According to DLPNO-CCSD(T)/CBS//B3LYP-D4 plus ωB97M-V/SMD solvation, the aq. reaction producing SiF(OH)(CH<sub>3</sub>)<sub>2</sub> + SiH<sub>3</sub>(OH) from SiF(CH<sub>3</sub>)<sub>2</sub>(OSiH<sub>3</sub>) + H<sub>2</sub>O (undissociated molecules at 1 mol/L in pure water, no explicit solvent) (remark: checked against only a few measurements) has a Gibbs free energy of reaction at 25 °C of 7.5 kJ mol⁻¹.

At the r2SCAN-D4/SMD//B3LYP-D4 level, the aqueous-phase reaction between HF and Si(OH)<sub>2</sub>(NH<sub>2</sub>)(N(SiH<sub>3</sub>)<sub>2</sub>) producing SiF(OH)<sub>2</sub>(NH<sub>2</sub>) and SiH<sub>3</sub>(NHSiH<sub>3</sub>) (undissociated molecules at 1 mol/L in pure water, no explicit solvent) (remark: checked against only a few measurements; the continuum hydrates HF too weakly) shows a Gibbs free energy of reaction at 25 °C of -83.7 kJ mol⁻¹.

According to ωB97M-V/SMD//B3LYP-D4, the aqueous reaction HF + [BF2(OH)(OSiH3)]⁻ → [BF3(OH)]⁻ + SiH3(OH) (undissociated molecules at 1 mol/L in pure water, no explicit solvent) (remark: ωB97M-V favors borates' fluorination far too much, to judge by measurements; the continuum hydrates HF too weakly; continuum solvation is poor at so high a charge) has a Gibbs free energy of reaction at 25 °C of -45.3 kJ mol⁻¹ and an electronic reaction energy ΔE of -40.0 kJ mol⁻¹.

At the LC-ωPBE-D3(BJ)/SMD//B3LYP-D4 level, H<sub>3</sub>PO<sub>4</sub>(aq) + SiH(OH)<sub>2</sub>(OSiH<sub>3</sub>)(aq) → P(O)(OH)<sub>2</sub>(OSiH(OH)<sub>2</sub>)(aq) + SiH<sub>3</sub>(OH)(aq) (undissociated molecules at 1 mol/L in pure water, no explicit solvent) (remark: checked against only a few measurements) shows a Gibbs free energy of reaction at 25 °C of 11.7 kJ mol⁻¹.

According to DLPNO-CCSD(T)/CBS//B3LYP-D4 plus ωB97M-V/SMD solvation, the aqueous reaction H3PO4 + Sn(OH)3(OGa(OH)2(H2O)) → Sn(OH)3(OP(O)(OH)2) + Ga(OH)3(H2O) (undissociated molecules at 1 mol/L in pure water, no explicit solvent) (remark: checked against only a few measurements) has a Gibbs free energy of reaction at 25 °C of -5.0 kJ mol⁻¹.

According to PBE0-D3(BJ)/SMD//B3LYP-D4, the aq. reaction producing GeF<sub>3</sub>(GeH<sub>3</sub>) + H<sub>2</sub> from HF + GeHF<sub>2</sub>(GeH<sub>3</sub>) (undissociated molecules at 1 mol/L in pure water, no explicit solvent) (remark: checked against only a few measurements; the continuum hydrates HF too weakly) has a Gibbs free energy of reaction at 25 °C of -40.0 kJ mol⁻¹.

According to DLPNO-CCSD(T)/CBS//B3LYP-D4 plus ωB97M-V/SMD solvation, the aq. reaction producing GeH<sub>3</sub>(OH) + GeF(OH)<sub>3</sub> from HF + Ge(OH)<sub>3</sub>(OGeH<sub>3</sub>) (undissociated molecules at 1 mol/L in pure water, no explicit solvent) (remark: checked against only a few measurements; the continuum hydrates HF too weakly) has a Gibbs free energy of reaction at 25 °C of -18.2 kJ mol⁻¹.

According to DLPNO-CCSD(T)/CBS//B3LYP-D4 plus ωB97M-V/SMD solvation, the aqueous reaction H2O + SiH(OH)2(NHSiH3) → SiH3(NH2) + SiH(OH)3 (undissociated molecules at 1 mol/L in pure water, no explicit solvent) (remark: checked against only a few measurements) has a Gibbs free energy of reaction at 25 °C of -36.0 kJ mol⁻¹.